Calculated properties

surface reaction SiCl<sub>3</sub>CH<sub>2</sub>CHCH<sub>2</sub>* → SiCl<sub>2</sub>CH<sub>2</sub>CHCH<sub>2</sub>* + Cl* on the Si-terminated MnP-type RhSi(011) surface (axes b < a < c) by RPBE//rev-vdW-DF2 (remark: not checked against measurements) → Δ<sub>r</sub>E for separately adsorbed species -0.87 eV
the reaction CHC* → CH* + C* on Ru(0001) precovered with 3.9 N per nm², 1.02 nm² cell by rev-vdW-DF2 (remark: not checked against measurements; the layer rearranges into a higher form than its reference, and a lower one may exist; the search may have missed a lower arrangement of the layer) → Δ<sub>r</sub>E for separately adsorbed species 0.33 eV
scission of surface-bound CCHCHC(C)O into surface-bound CHCHC and CCO on Rh(211) by rev-vdW-DF2 (remark: not checked against measurements) → Δ<sub>r</sub>E for separately adsorbed species -0.04 eV
reaction Al(CH3CH(CH2)CH3)(CH2CHCH2)* → Al(CH3CH(CH2)CH3)* + CH2CHCH2* on Al/Rh-terminated RhAl(110) by RPBE//rev-vdW-DF2 (remark: this method puts whole depositions too far uphill) → Δ<sub>r</sub>E for separately adsorbed species -0.49 eV
AlCl* dissociation to Al* and Cl* on Al-terminated RuAl(100) by rev-vdW-DF2 (remark: this method puts whole depositions too far uphill) → Δ<sub>r</sub>E for separately adsorbed species -0.10 eV
amorphous SiO2 with 4.1 F per nm², etch step (*O)2SiF2 + HF(g) + NH3(g) → (*O)SiF3 + *OH + NH3(g) (HF breaking the Si-O back bond, with NH3 as the proton's relay), at the Si that starts bonded to F at 1.56, F at 1.58, O at 1.60 and O at 1.61 Å, whose 1.61 Å bond breaks, 1.45 nm² cell by HSE06-D3(BJ)//r2SCAN+rVV10 with a ωB97M-V cluster correction (remark: not checked against measurements; one patch of a glass that a learned potential made; one site of one small amorphous model; the surface is metastable, as it has a lower form) → net energy change from isolated reactants to isolated products -0.34 eV, ΔE<sub>rxn</sub> from isolated reactants to adsorbed products (before desorption) -1.03 eV, E<sub>des</sub> of the gaseous product 0.70 eV
SiHOC(CH<sub>3</sub>)(CHC(CH<sub>3</sub>)(O))(ads) → SiOC(CH<sub>3</sub>)(CHC(CH<sub>3</sub>)(O))(ads) + H(ads) on Mo(321) by rev-vdW-DF2 (remark: not checked against measurements) → Δ<sub>r</sub>E for separately adsorbed species -0.64 eV
the reaction Ir(cod)* → Ir* + cod* on Ir(211), cod: 1,5-cyclooctadiene by RPBE//rev-vdW-DF2 (remark: this method puts whole depositions too far uphill) → Δ<sub>r</sub>E for separately adsorbed species 0.26 eV
the reaction CH3C* → CH2C* + H* on Ni-terminated δ-Ni2Si(100) (axes b < a < c) by r2SCAN+rVV10//rev-vdW-DF2 (remark: not checked against measurements) → Δ<sub>r</sub>E for separately adsorbed species 0.10 eV
bond-breaking step that turns adsorbed AlH<sub>2</sub>I into adsorbed AlH<sub>2</sub> plus iodine adatom on Al/Ni-terminated NiAl(110) by optB88-vdW//rev-vdW-DF2 (remark: this method puts whole depositions too far uphill) → Δ<sub>r</sub>E for separately adsorbed species -0.02 eV
clean Si(001)-(2×1) apart from the reaction site, reaction BH2* → BH* + H* (decomposition of an adsorbed fragment; the group's H moves to a surface Si atom that is three or more bonds from its site, and its B atom bonds to a surface Ge atom that is bonded to its site) at the two atoms of one dimer (Ge-BH2 and Ge-H), 2.36 nm² supercell by rev-vdW-DF2//r2SCAN+rVV10 (remark: not checked against measurements; a state with two lone dangling bonds may have a lower, spin-polarized form; the surface rearranged as it relaxed) → Δ<sub>r</sub>E 0.43 eV
InN(10-10) clean surface, reaction Zn (adatom) + In (top layer) → Zn (top layer) + In (adatom) (an adatom's exchange into the top layer), 1.61 nm² supercell by rev-vdW-DF2//r2SCAN+rVV10 (remark: not checked against measurements) → Δ<sub>r</sub>E -0.75 eV
a-Ta<sub>2</sub>O<sub>5</sub> with a surface OH coverage of 4.7 per nm², reaction O-H* + Ru(EtCp)2 → O-Ru(EtCp)* + EtCpH (Ru(EtCp)2 = bis(ethylcyclopentadienyl)ruthenium) at a full inhibitor layer of bis(dimethylamino)dimethylsilane (bound by SiMe2(NMe2)2 + H* → SiC4H12N* + C2H7N; 3.1 per nm²), less one molecule per cell,, surface cell area 1.27 nm² by HSE06-D3(BJ)//r2SCAN+rVV10 (remark: not checked against measurements; one patch of a glass that a learned potential made; the slab has a lower form) → final-state energy with products adsorbed, relative to reactants at infinite separation 0.89 eV, E(separated products) − E(separated reactants) 2.00 eV
OH-terminated amorphous InGaZnO<sub>4</sub> (6.9 OH/nm²), reaction O-TaCl4* + H2O → O-TaCl3(OH)* + HCl (co-reactant's ligand exchange; following O-H* + TaCl5 → O-TaCl4* + HCl; the grafted Ta is bonded to one O and one OH of the surface), 1.16 nm² supercell by RPBE//r2SCAN+rVV10 (remark: not checked against measurements; one patch of a glass that a learned potential made) → E(separated products) − E(separated reactants) 0.13 eV, energy of reaction from isolated reactants to adsorbed products, before any product desorbs 0.00 eV, ΔE<sub>des</sub> of the gaseous product 0.14 eV
bond-breaking step that turns adsorbed AlH(CH<sub>3</sub>)<sub>2</sub>Cl into adsorbed Al(CH<sub>3</sub>)<sub>2</sub>Cl plus hydrogen adatom on Al/Ir-terminated IrAl(110) by r2SCAN+rVV10//rev-vdW-DF2 (remark: this method puts whole depositions too far uphill; a bond is so stretched that an adsorbate may be little more than its pieces) → Δ<sub>r</sub>E for separately adsorbed species -0.03 eV
a-TiO<sub>2</sub> with a surface OH coverage of 4.1 per nm², reaction MoO2Cl2 → MoO2Cl* + Cl*, surface cell area 1.46 nm² by rev-vdW-DF2//r2SCAN+rVV10 (remark: not checked against measurements; one patch of a glass that a learned potential made) → final-state energy with products adsorbed, relative to reactants at infinite separation -0.74 eV
H-loss step CHCHC* → CHCC* + H* on the ScSi(010) slab (Sc/Si-terminated, bulk cell edges c < a < b) by r2SCAN+rVV10//rev-vdW-DF2 (remark: not checked against measurements; the program warned about an electronic state) → Δ<sub>r</sub>E for separately adsorbed species 0.43 eV
reaction Al(Me-amd)(C2H5)2* → Al(C2H5)2* + Me-amd* on Al-terminated θ-CuAl2(001), Me-amd: N,N'-dimethylacetamidinate by r2SCAN+rVV10//rev-vdW-DF2 (remark: this method puts whole depositions too far uphill) → Δ<sub>r</sub>E for separately adsorbed species 0.23 eV
the reaction AlH3Cl* + WCl4* → WHCl4* + AlH2Cl* on W(110) by r2SCAN+rVV10//rev-vdW-DF2 (remark: this method puts whole depositions too far uphill) → Δ<sub>r</sub>E for separately adsorbed species 0.14 eV
dissociation of adsorbed CHNH<sub>2</sub> to adsorbed NH<sub>2</sub> and CH on Si-terminated TiSi(210) (lattice constants b < c < a) by optB88-vdW//rev-vdW-DF2 (remark: not checked against measurements) → Δ<sub>r</sub>E for separately adsorbed species -0.18 eV
OH-terminated wz-CoO(0001), 5.7 bridge-bonded OH per nm², a model for cobalt's native oxide, reaction [C2H3O2]* + MoO2Cl2 → Cl* + [C2H3O2]MoO2Cl* at a full inhibitor layer of acetic acid (bound by AcOH + OH* → C2H3O2* + H2O; 5.7 per nm²), surface cell area 1.40 nm² by rev-vdW-DF2//r2SCAN+rVV10 (remark: not checked against measurements; in the adsorbed product the ligand only bridges to the surface; this method nearly closes the oxide's gap) → final-state energy with products adsorbed, relative to reactants at infinite separation -0.57 eV
HCOO(ads) → CO<sub>2</sub>(ads) + H(ads) on the Ni(111) surface by r2SCAN+rVV10//rev-vdW-DF2 (remark: not checked against measurements) → Δ<sub>r</sub>E for separately adsorbed species 0.48 eV
dechlorination step TiCpCl3* + Al(CH<sub>3</sub>)<sub>2</sub>* → TiCpCl2* + Al(CH<sub>3</sub>)<sub>2</sub>Cl* on the Al termination of Al<sub>3</sub>Ti(110) by r2SCAN+rVV10//rev-vdW-DF2 (remark: this method puts whole depositions too far uphill; may include the slab's own magnetism; an adsorbate has partly split) → Δ<sub>r</sub>E for separately adsorbed species -0.77 eV
ZrF<sub>4</sub> (β polymorph), (100) surface, ligand transfer F* + SiCl4 → Cl* + SiFCl3, which hands Cl to a top Zr atom (originally bonded to 6 F), 1.54 nm² supercell by ωB97M-V//r2SCAN+rVV10 (remark: not checked against measurements; the product has a lower form) → energy of reaction between the separated reactants and the separated products 0.08 eV, energy change on desorption of the gaseous product 0.79 eV